Computed values

Ba2HfSnO6 (space group Fm-3m) by HSE => electronic dielectric constant 4.03, index of refraction (n) 2.01, birefringence 0.000, reflectivity below the band gap 0.112, electronic dipole polarizability 17.2 Å³ per formula unit